When yttrium bismuth chromium oxide (YBiCr$_2$O$_8$) (space group F222, no. 22) is calculated with r2SCAN+U, the pressure coefficient of the band gap dE_g/dP is -2.6 meV/GPa, the computed change in band gap per unit volumetric strain is 0.32 eV, the computed hydrostatic deformation potential of the lowest direct gap (dE/d ln V) is 0.61 eV, the d(log moment)/d(log volume) is 0.31 and the bulk modulus is 123 GPa.
We ran r2SCAN+rVV10 on Cs3Ge2Br7 (space group I4/mmm) and found that its average Bader charge of Cs is 0.86 e, its average Bader charge of Ge is 0.99 e and its average Bader charge of Br is -0.65 e.